Simulation summary

Calculations on CaCdFeGaO5 (space group P2_12_12_1, #19) (u: Fe 0) with r2SCAN+U with 0 eV on Fe yield an OER overpotential of 0.49 V, a Gibbs free energy change for converting adsorbed OH to adsorbed O of 1.72 eV and a ΔG_OH* of 0.15 eV. With DFT (r2SCAN), we obtain for Na5TlCo2Hf2V6O24 (space group C2/c) an OER overpotential of 0.44 V, a Gibbs free energy change for converting adsorbed OH to adsorbed O of 1.67 eV, a ΔG_OH* of 1.14 eV and a distance of the descriptor ΔG(*O) − ΔG(*OH) from 1.6 eV of 0.07 eV. With r2SCAN+U, we obtain for ilmenite-type MnGeO3 (space group R-3) an OER overpotential of 0.57 V, a Gibbs free energy change for converting adsorbed OH to adsorbed O of 1.80 eV and a ΔG_OH* of 0.85 eV. With r2SCAN+U with 3.7 eV on Mn, we obtain for CoMnO2 (space group R-3m, #166) (u: Mn 3.7) an OER overpotential of 0.57 V, a Gibbs free energy change for converting adsorbed OH to adsorbed O of 1.80 eV and a ΔG_OH* of 1.38 eV. Calculations on FeCrTeO6 (space group P4_2nm, #102) with r2SCAN+U yield an OER overpotential of 0.80 V, a Gibbs free energy change for converting adsorbed OH to adsorbed O of 1.13 eV and a ΔG_OH* of 1.08 eV. With r2SCAN+U, we obtain for NiMn2TiO6 (space group R-3) an OER overpotential of 0.55 V, a Gibbs free energy change for converting adsorbed OH to adsorbed O of 1.78 eV and a ΔG_OH* of 0.90 eV. Calculations on CrTaMo2O10 (space group P4/n, #85) with r2SCAN+U yield an OER overpotential of 0.24 V, a Gibbs free energy change for converting adsorbed OH to adsorbed O of 1.30 eV and a ΔG_OH* of 1.47 eV. Calculations on NaCrV4O12 (space group P-1, #2) with r2SCAN+U yield an OER overpotential of 1.30 V, a Gibbs free energy change for converting adsorbed OH to adsorbed O of 2.53 eV and a ΔG_OH* of 1.60 eV. Calculations on NaMnW2O8 (space group P-1, #2) with DFT (r2SCAN) yield an OER overpotential of 0.50 V, a Gibbs free energy change for converting adsorbed OH to adsorbed O of 1.73 eV, a ΔG_OH* of 1.11 eV and a distance of the descriptor ΔG(*O) − ΔG(*OH) from 1.6 eV of 0.13 eV. With r2SCAN+U, we obtain for inverse spinel nickel manganite (space group P4_122, #91) an OER overpotential of 0.88 V, a Gibbs free energy change for converting adsorbed OH to adsorbed O of 2.11 eV and a ΔG_OH* of 1.62 eV. Calculations on 3R-cuprous ferrite with DFT (r2SCAN) yield an OER overpotential of 0.48 V, a Gibbs free energy change for converting adsorbed OH to adsorbed O of 1.55 eV, a ΔG_OH* of 1.06 eV and a distance of the descriptor ΔG(*O) − ΔG(*OH) from 1.6 eV of 0.05 eV. Calculations on WO3 (space group Fd-3m) with DFT (r2SCAN) yield an OER overpotential of 1.08 V, a Gibbs free energy change for converting adsorbed OH to adsorbed O of 2.31 eV, a ΔG_OH* of 1.90 eV and a distance of the descriptor ΔG(*O) − ΔG(*OH) from 1.6 eV of 0.71 eV.